Computed values

[HSE06] wurtzite aluminum nitride, V_N-Zn_Al, charge -1, spin 1/2, about Cs symmetry, nucleus: N with 4 Al at 1.87 to 1.91 Å, 4.84 Å from the atom with the most spin, mean of 2 alike: ¹⁴N isotropic hyperfine coupling constant = 17.6 MHz, dipolar hyperfine coupling T of ¹⁴N (A∥ = A_iso + 2T) = 1.63 MHz, ¹⁴N nuclear quadrupole coupling constant = 0.14 MHz, η_EFG = 0.69, Voronoi atomic spin population ρ = 0.040 electrons, Ns↑ − Ns↓ in the atom's PAW sphere = 0.006 electrons